DFT results

Q: What does RPBE give for Al2In2PtPd7 (space group Pm) (remark: +2.54 eV on another face)?
A: The difference in adsorption energy (O minus CO) calculated with the RPBE functional is 1.71 eV.

Q: What does DFT (r2SCAN) give for Bi3YO6 (space group R-3)?
A: The shear modulus μ is 33 GPa and the E-modulus is 82 GPa.

Task: estimate the DFT (r2SCAN) result for the (100) surface plane of CoMnC (space group P21/c).
Answer: WF 4.5 eV

Task: estimate the DFT (r2SCAN) result for WTi3C4 (space group Cmmm).
Answer: net magnetization 0.0 Bohr magnetons per atom

Task: estimate the r2SCAN+rVV10 result for Rb3Mg3CH3Cl8 (space group Pmm2).
Answer: theoretical band gap 4.1 eV

Q: What does DFT (r2SCAN) give for Na2WO4 (sodium wolframate) (space group Cmcm)?
A: The net magnetization is 0.0 Bohr magnetons per atom.

Task: estimate the r2SCAN+rVV10 result for the (001) surface plane of Hg2SiS4 (space group I-42m) (remark: about 0.4 eV less on a face of like energy; the crystal distorts in a learned potential).
Answer: semi-local DFT ionization potential (IP) 6.34 eV and depth of the conduction band minimum below the vacuum level in semilocal DFT 4.87 eV

Task: estimate the DFT (r2SCAN) result for a neutral vacancy on the cadmium sublattice in CdMg3Ca2P4 (space group P-3m1).
Answer: net moment change per monovacancy (ΔM_vac) 0.00 Bohr magnetons